Simulation summary

* supported Sb_2 cluster on Ru(0001) with a quarter-monolayer (2×2) adlayer of hcp-site O, energetically best arrangement flat on the substrate: r2SCAN+rVV10 (remark: the slab's magnetism may be an artefact) minimum intra-cluster Sb-Sb bond length 3.11 Å, closest contact with a surface Ru atom 2.62 Å, Bader charge transfer from the cluster to the support (positive when the cluster loses electrons) 0.67 e, Hirshfeld-partitioned net spin moment on the supported cluster 0.0 μ_B, adhesion energy of the cluster to the support, without cluster relaxation energy (positive = attractive) 6.31 eV